[rev-vdW-DF2] Ag substituted for one Ti atom 2.2 Å below the TiN(100) surface (remark: this method missed its lab check on pure metals; run without spin, though it may be magnetic): formation energy of substitutional Ag on the Ti site (referenced to the elemental solids) = 6.51 eV, ΔE_seg (this site minus the equivalent site at 4.2 Å depth) = -0.39 eV
[rev-vdW-DF2] Pd in place of one Ti atom 1.3 Å below the Si-terminated C49-TiSi2(021) surface, axes a < c < b, Pd relaxes off the site (remark: this method missed its lab check on pure metals; the real surface would probably be partly covered by its own adatoms): formation energy of substitutional Pd on the Ti site (referenced to the elemental solids) = 1.46 eV, ΔE_seg (this site minus the equivalent site at 4.5 Å depth) = -0.97 eV
[RPBE on rescaled rev-vdW-DF2 geometries] Zn in place of one Ni atom 3.4 Å below the ferromagnetic Ni(100) surface (remark: the same calculation in rev-vdW-DF2 missed its lab check on pure metals): formation energy of substitutional Zn on the Ni site, referenced to solid Zn and ferromagnetic solid Ni = -0.37 eV, ΔE_seg (this site minus the equivalent site at 5.2 Å depth) = 0.03 eV
[BEEF-vdW on rescaled rev-vdW-DF2 geometries] substitutional Zr at a site 1.4 Å below the Mo(100) surface (remark: the same calculation in rev-vdW-DF2 missed its lab check on pure metals): formation energy of substitutional Zr on the Mo site (referenced to the elemental solids) = -0.02 eV, ΔE_seg (this site minus the equivalent site at 4.6 Å depth) = -0.19 eV
[RPBE on rescaled rev-vdW-DF2 geometries] Mn in place of one Cu atom 1.8 Å below the Cu(100) surface (remark: the same calculation in rev-vdW-DF2 missed its lab check on pure metals): substitution energy E_sub (references: gas-phase Mn atom, bulk solid Cu) = -3.01 eV, ΔE_seg (this site minus the equivalent site at 5.4 Å depth) = -0.05 eV
[rev-vdW-DF2] one ruthenium atom incorporated on the titanium sublattice of TiSi at 0.8 Å below the Si/Ti-terminated (210) face, b shortest, a longest axis (b < c < a) (remark: this method missed its lab check on pure metals): formation energy of substitutional Ru on the Ti site (referenced to the elemental solids) = 0.77 eV, ΔE_seg (this site minus the equivalent site at 5.1 Å depth) = -0.60 eV
[rev-vdW-DF2] substitutional Mn at a lattice site 3.9 Å below the stepped Ru(10-15) surface (remark: this method missed its lab check on pure metals): substitution energy E_sub (references: gas-phase Mn atom, bulk solid Ru) = -3.90 eV
[r²SCAN+rVV10 on rescaled rev-vdW-DF2 geometries] Hf substituting for one Si atom at a depth of 5.3 Å in Si-terminated ZrSi2(021), lattice parameters c < a < b (remark: the same calculation in rev-vdW-DF2 missed its lab check on pure metals): formation energy of substitutional Hf on the Si site (referenced to the elemental solids) = 2.33 eV